First-principles data

With PBEsol at r2SCAN's lattice, we obtain for N substituting for O in hexagonal lanthana (P-3m1) (charge +4, at a 4-fold site of O, C1 but nearly Cs symmetry, local vibrational mode: the 2nd highest of 3, an asymmetric O-N-O stretch) (remark: its lab check passed, but had no case like this) a harmonic vibrational wavenumber of 897 cm^-1. With r2SCAN ΔSCF on r2SCAN+rVV10 geometries, we obtain for an N atom (in a molecule with no bond to the surface; bonded to 2 C and Si) of intact adsorbed SiH3(NiPr2) on pristine Ir(111) (adsorbed at a surface density of 0.98 × 10¹⁴ per cm²) (remark: its lab check passed, but had no case like this; at best metastable, as a reacted form is lower) a N 1s core-level binding energy relative to E_F (calibrated against one experimental peak) of 397.35 eV.